DFT results

DFT (r2SCAN) run on Lu-doped polar orthorhombic HfO₂ (Pca2₁) with Lu on 6.25% of cation sites and charge-compensating vacancies on 1.56% of O sites, (111)-oriented film at 0% epitaxial strain, biaxial, one Hf₃₀Lu₂O₆₃ special quasirandom structure, uniform switching through the t-phase (remark: the same calculation in r2SCAN+rVV10 missed its lab check; real films switch at far lower fields) finished: intrinsic coercive field from the path's steepest slope (forward) = 15.0 MV/cm, intrinsic coercive field from the path's steepest slope (backward) = 14.3 MV/cm
RPBE//r2SCAN+rVV10 run on unpassivated Si₀.₅Ge₀.₅(100), p(2×2) buckled-dimer reconstruction, etch step (*Ge)(*Si)(*SiI)GeI → (*Ge)(*Si)GeI2 + *Si (I moving from its neighbour; once the site has reacted with 1 I2), 1.22 nm² supercell (remark: r2SCAN+rVV10 missed its lab check on barriers; a higher saddle may lie on the way; one random arrangement of the alloy; other bonds change too; the saddle covers only a later part of the step) finished: activation barrier = 0.43 eV
r2SCAN+rVV10 run on short-circuited CoSi₂(001)/Hf₀.₅Zr₀.₅O₂(001)/CoSi₂(001) capacitor with a ferroelectric Pca2_1 film and Si-terminated electrodes, 8 cation planes thick, ordered alloy, fluorite-type CoSi2 strained to fit the film, abrupt single-domain model, polarization counted from cubic fluorite, with 1/2 O added for each outermost cation at its top interface, polarized away from the top interface (remark: not checked against measurements; the electrode is strained by up to 5.1%) finished: out-of-plane polarization in the film's middle as a share of the bulk's = 83 %
rev-vdW-DF2 run on the reaction HCOOH* + F* → HCOO* + HF* on Pt(111) (remark: this method missed its lab check; a lower minimum lies just before the saddle; the top lies below the separated reactants or products) finished: activation barrier from the separately adsorbed reactants = -0.33 eV
r2SCAN+rVV10 run on bare Co(0001), reaction Cl* + H* → HCl (ligand's removal by adsorbed hydrogen; following HCl → Cl* + H*), 0.84 nm² cell (remark: not checked against measurements) finished: reaction energy (to the separated products) = 2.30 eV, reaction energy (to the adsorbed products, before desorption) = 2.02 eV, desorption energy of the gaseous product = 0.28 eV
transition-state theory with Eckart tunneling on ωB97M-V//ωB97X-D3(BJ) run on Ir(CH₂CHCH₂)(CO)₂ + H₂O → IrH(CH₂CHCH₂)(OH)(CO)₂ (gas phase, oxidative addition) (remark: this method missed its lab check on rates; may be far slower at low pressure) finished: log10 of the reaction probability per collision (100 °C, high-pressure limit) = -24.5, log10 of the reaction probability per collision (200 °C, high-pressure limit) = -20.3, log10 of the reaction probability per collision (300 °C, high-pressure limit) = -17.5, log10 of the reaction probability per collision (400 °C, high-pressure limit) = -15.6
harmonic transition-state theory on r2SCAN+rVV10//rev-vdW-DF2 run on reaction W(cyclo[CCHCHCHCHCH])* → W* + cyclo[CCHCHCHCHCH]* on Si-terminated tetragonal WSi2(112) precovered with 14.5 Si per nm², 1.24 nm² surface supercell (remark: the same calculation in rev-vdW-DF2 missed its lab check on clean surfaces' barriers; an adsorbed state may be short-lived; the surface itself rearranges; the layer rearranges into a lower form than its reference; the search may have missed a lower arrangement of the layer) finished: log10 of the backward rate constant in s⁻¹ (300 °C, per site at unit coverages) = 3.5
DD-PBE0 run on Cl_O defect in a-In-Ga-Zn-O with a cation ratio of In:Ga:Zn = 10:1:1, O site originally coordinated by two Ga at 1.86 and 1.87 Å and one Zn at 1.97 Å (remark: a learned potential made the glass; not checked against measurements; one site in one model) finished: reaction energy of filling the O vacancy (negative if favourable) (from ½Cl2, charge 0 when empty and +1 when filled, Fermi level at the conduction band minimum) = -3.00 eV, reaction energy of filling the O vacancy (negative if favourable) (from ½Cl2, charge +2 when empty and +1 when filled, Fermi level at the conduction band minimum) = -1.68 eV
rev-vdW-DF2//r2SCAN+rVV10 run on biaxially strained (−1.5%) clean Si(001)-(2×1), reaction Ga (adatom) + Si (top layer) → Ga (top layer) + Si (adatom) (an adatom's exchange into the top layer), surface cell area 2.29 nm² (remark: not checked against measurements) finished: activation barrier (largest rise from a minimum to a saddle) = 1.54 eV, reverse barrier (largest rise from a minimum to a saddle) = 0.85 eV
HSE06 on r2SCAN geometries run on In-Zn-O in the amorphous phase (In:Zn at. ratio 1:2), Zn atom (bonded to 3 O; to 4 O without the defect; 1.64 Å from the defect) at an O vacancy (charge 0; the missing O was bonded to 2 In and 1 Zn; nearest metals In at 1.6 Å, Zn at 1.6 Å, In at 2.1 Å, Zn at 2.9 Å and Zn at 3.2 Å) (remark: such values missed their lab check; a learned potential made the glass) finished: quadrupole coupling C_Q of ⁶⁷Zn = -10.9 MHz
PBEsol ΔSCF on HSE06 geometries run on amorphous HfO2 on amorphous InGaZn4O7, O atom (bonded to 3 Zn at 1.97 to 2.00 Å and 1 In at 2.27 Å; 4.6 Å from the defect's centre; 3.3 Å into the amorphous InGaZn4O7 from the interface) at an O vacancy with added N (charge +1; 0.2 Å into the amorphous HfO2 from the interface) in a stack (remark: atoms' shifts narrowly missed their lab check; one small model of the interface) finished: core-level O 1s binding-energy shift (relative to the mean line inside the amorphous InGaZn4O7 without the defect) = -0.11 eV, initial-state part of the O 1s shift (relative to the mean line inside the amorphous InGaZn4O7 without the defect) = 0.00 eV, final-state (screening) part of the O 1s shift (relative to the mean line inside the amorphous InGaZn4O7 without the defect) = -0.11 eV
r2SCAN+rVV10 run on OH-terminated α-cristobalite SiO₂(101) with 4.9 single Si-OH groups per nm², band of the antisymmetric Si-O stretch of O bonded to two Si (one mode per cell) at the reacting site after the step O-H* + Si(nPr)(OMe)3 → O-Si(OMe)3* + C3H8, 1.6 nm² supercell (remark: not checked against measurements; the product may have lower forms) finished: infrared intensity (per cell, field normal to the surface) = 240 km/mol
HSE06 on r2SCAN geometries run on amorphous 1:1:2 indium-gallium-zinc oxide, Ga atom (bonded to 4 O; 2.27 Å from the defect) at interstitial H (charge -1; as a hydroxyl; nearest metals Ga at 2.3 Å, Zn at 2.4 Å, In at 3.0 Å, Ga at 3.1 Å and In at 3.1 Å) (remark: such values missed their lab check; a learned potential made the glass; it may ionize in a larger cell; metals trap two of the electrons, and in HSE06 such forms are almost never as stable as charge +1) finished: quadrupole coupling C_Q of ⁷¹Ga = 15.8 MHz
BEEF-vdW on rescaled rev-vdW-DF2 geometries run on subsurface interstitial O under the Si-terminated C49-TiSi2(021) surface, axes a < c < b, 1.2 O atoms/nm², most stable site 2.37 to 4.73 Å deep (remark: the same calculation in rev-vdW-DF2 missed its lab check on pure metals; the real surface would probably be partly covered by its own adatoms) finished: absorption energy (O taken from gaseous H2O minus H2, negative if exothermic) = 1.86 eV, energy relative to O on the surface = 3.07 eV
DFT (r2SCAN) run on one chlorine atom introduced into the amorphous Ru₃₇Ta₃₇N₂₆ structure, in one cell, at the most stable site, with nearby atoms Ru 2.43, Ta 2.49, Ta 2.52, Ta 2.86, Ta 3.05, Ta 3.11 Å away (remark: a most stable site has a host atom moved to another place, and a lower one may have been missed; a learned potential made the glass) finished: vibrational frequency of Cl in the fixed host (lowest of three modes) = 196 cm⁻¹, vibrational frequency of Cl in the fixed host (middle of three modes) = 234 cm⁻¹, vibrational frequency of Cl in the fixed host (highest of three modes) = 323 cm⁻¹
RPBE//r2SCAN+rVV10 run on amorphous InGaZnO4 with 6.9 OH per nm², reaction O-BCl2* + H2O → O-BCl(OH)* + HCl (co-reactant's ligand exchange; following O-H* + BCl3 → O-BCl2* + HCl; the grafted B is bonded to one O and one OH of the surface), 1.16 nm² cell (remark: r2SCAN+rVV10 missed its lab check on barriers; one patch of a glass that a learned potential made; the barrier may be largely the molecule's release from another site; the saddle covers only part of the step; the saddle may be that of another motion; the starting surface has a lower form) finished: activation barrier (largest rise from a minimum to a saddle) = 0.56 eV, transition-state energy (relative to the separated reactants) = 0.21 eV
RPBE on r2SCAN+rVV10 geometries run on short-circuited Ru/wz-AlN/Ru heterostructure with all layers (0001)-oriented, 8 cation planes thick, hcp Ru strained to fit the film, abrupt single-domain model, with 1/3 H added for each outermost cation at its top interface, polarized toward the top interface (remark: not checked against measurements; sensitive to the k-mesh in the reference capacitor) finished: shift of the top interface's electron barrier from the stoichiometric interface's = -0.09 eV
hybrid DFT (HSE06) run on hydrogen interstitial (H_i) in a-In-Hf-Zn-O with In:Hf:Zn = 3:1:2, mean value over samples (remark: a learned potential made the glass; not checked against measurements; the RPA puts such levels lower in energy) finished: transition level below conduction band (+1/-1, between each charge's most stable site, counting only the hydride at -1) = -0.63 eV
RPBE at r2SCAN's lattice run on zincite (zinc oxide), silicon–silver complex (Si_Zn–Ag_Zn), charge +1, C1 symmetry, local vibrational mode: the 2nd highest of 5 (remark: its lab check passed, but had no case like this) finished: harmonic wavenumber = 821 cm-1
r2SCAN+rVV10//rev-vdW-DF2 run on reaction 17/8 Mo5Si3(s) + Mo(PF3)6(g) → 15/8 Mo3Si(s) + 6 MoP(s) + 9/2 SiF4(g) (remark: this method missed its lab check, putting depositions too far uphill) finished: electronic reaction energy = -16.38 eV, reaction free energy with each gas at 1 bar (200 °C) = -18.72 eV, reaction free energy with each gas at 1 bar (300 °C) = -19.16 eV, reaction free energy with each gas at 1 bar (400 °C) = -19.60 eV
PBEsol at r2SCAN's lattice run on cubic yttrium oxide, hydrogen–hafnium complex (Hᵢ–Hf_Y), charge state -1, C1 symmetry finished: mean distance from H to 4 Y neighbours (for the defect's H) = 2.315 Å
PBEsol ΔSCF on r2SCAN geometries run on baddeleyite (zirconia), germanium–germanium complex (Ge_Zr–Ge_Zr), charge 0, atom: O with 1 Ge at 1.88 Å and 2 Zr at 2.20 to 2.22 Å, 1.9 Å from the defect (remark: such values missed their lab check) finished: core-level O 1s binding-energy shift (relative to the same site in the perfect crystal) = -0.09 eV, core-level O 1s binding-energy shift (relative to the mean over O's sites in the perfect crystal) = 0.13 eV
LC-ωPBE-D3(BJ)/SMD//B3LYP-D4 with no outer waters run on reaction [Hf(OH)₄(H₂O)₂] + C₈H₆O₄ ⇌ [Hf(C₈H₄O₄)(OH)₂(H₂O)₃] + H₂O in aqueous solution, ligand, in any protonation state: phthalate (remark: not checked against measurements, and ωB97M-V/SMD's mean absolute error on binding constants is 9.3 log units) finished: log10 of the equilibrium constant at 25 °C = 7.3
rev-vdW-DF2//r2SCAN+rVV10 run on surface-fluorinated bixbyite In₂O₃(111) (F coverage: 3.4 atoms/nm²), reaction In* + 3 F* + 3 NH3(g) → In vacancy + In(NH2)3(g) + 3 HF(g) at a top In atom (originally bonded to 3 O and 3 F), surface unit cell of 1.78 nm² (remark: r2SCAN+rVV10 missed its lab check on which materials etch) finished: overall reaction energy per atom removed = 7.02 eV
one-shot HSE06 on r2SCAN+rVV10 orbitals and geometries run on a free-standing (010) film of 5 cation layers cut from polar orthorhombic (Pca21) Hf0.5Zr0.5O2, polar axis c, Hf and Zr in alternate planes, bare (remark: not checked against measurements; it may have no barrier to the lower form; only metastable) finished: surface energy (mean of both faces) = 1.84 J/m2, energy relative to the bulk monoclinic (P21/c) phase = 677.1 meV per cation
hybrid DFT (HSE06) run on hexagonal boron nitride, boron–aluminum complex (B_N–Al_B), at the measured lattice, charge +1, spin 1/2, about Cs symmetry, nucleus: N with 3 B at 1.45 to 1.47 Å, 2.41 Å from the atom with the most spin, mean of 2 alike finished: isotropic ¹⁴N hyperfine coupling a = 2.05 MHz, axial ¹⁴N hyperfine coupling b (A∥ = a + 2b) = 1.78 MHz, quadrupole coupling eQVzz/h of ¹⁴N = -0.40 MHz, field-gradient asymmetry η = 0.76, net spin on the atom (in its Voronoi cell) = 0.029 electrons, net s spin on the atom (in its PAW sphere) = 0.001 electrons
DFT (r2SCAN) run on zirconium (space group P6₃/mmc), vacancy-mediated palladium diffusion, Zr-site substitutional–vacancy pair, vacancy also on the Zr site (remark: this method missed its lab check on differences between solutes) finished: activation energy of diffusion with equilibrium vacancies = 3.01 eV, activation energy of diffusion at a fixed vacancy concentration = 0.72 eV
r2SCAN+rVV10//rev-vdW-DF2 run on loss of one H atom from adsorbed CH₃CHCH₃ to the surface, forming CH₃CCH₃* and H*, on Al-terminated NiAl(100) (remark: not checked against measurements) finished: reaction energy (each species adsorbed separately) = 0.04 eV
r2SCAN on r2SCAN+rVV10 geometries run on hydrogenated amorphous silicon carbide (SiC:H) with 42% H (modelled as Si40C44H60), reaction Si-H + HBr → Si-Br + H2 of one molecule with one Si-H bond, at one 1.5 Å bond picked for a low transition state, with the attacked Si bonded to 1 H and 3 C, and the leaving H to 1 Si (remark: barely checked against measurements; the glass is a bond-switching model; probably about 0.2 eV too low, to judge by coupled cluster on molecules) finished: transition-state energy (relative to the free gas and the empty glass) = 0.78 eV
hybrid DFT (HSE06) run on monoclinic hafnium oxide, vacancy–barium complex (V_O–Ba_Hf), charge -3, spin 1/2, on the O site with 3 Hf at a mean 2.08 Å, about C1 symmetry, nucleus: Hf with 7 O at 2.05 to 2.24 Å, 3.49 Å from the atom with the most spin finished: net spin on the atom (in its Voronoi cell) = 0.006 electrons, net d spin on the atom (in its PAW sphere) = 0.006 electrons
r2SCAN+rVV10 run on orthorhombic (Pca2_1) Hf₀.₅Zr₀.₅O₂(001) ferroelectric capacitor with O-terminated IrO₂(100) electrodes at zero bias, 8 cation planes thick, ordered alloy, rutile IrO2 strained to fit the film, abrupt single-domain model, polarization counted from cubic fluorite, with 1/2 O added for each outermost cation at its top interface, polarized toward the top interface, reached by spontaneous reversal from the opposite polarity, at the interface that the polarization points away from (remark: not checked against measurements; the film reconstructed here) finished: areal density of contacts from the film's Zr to the electrode's Ir = 6.3 per nm², shortest length of contacts from the film's Zr to the electrode's Ir = 3.06 Å, mean length of contacts from the film's Zr to the electrode's Ir = 3.24 Å
DFT (r2SCAN) run on amorphous In-Ga oxide (In:Ga = 3:1), Ga atom (with a share of the trapped electrons; neighbours O at 1.86, 1.88 and 1.89 Å; nearest metal In at 2.74 Å; 1.31 Å from the defect) at an O vacancy with one H 3.6 Å away (charge -1; as H on metal; the missing O was bonded to 3 In and 1 Ga; the metals nearest to the vacant site are Ga at 1.3 Å, In at 1.7 Å, In at 2.6 Å, In at 2.6 Å and In at 3.7 Å) (remark: a learned potential made the glass; metals trap two of the electrons, and in HSE06 such forms are almost never as stable as charge +1) finished: gain of s electrons in the atom's sphere (relative to the same atom without the defect) = 0.06